When Rh-for-W substitution in a freestanding 2H-phase WS2 monolayer is calculated with r²SCAN+rVV10 (remark: a lower bound, as the guest's own compounds aren't counted; not checked against measurements), the E_f (q = 0, W-rich, μ_Rh = μ(fcc Rh)) is 3.79 eV and the E_f (q = 0, S-rich, μ_Rh = μ(fcc Rh)) is 1.24 eV.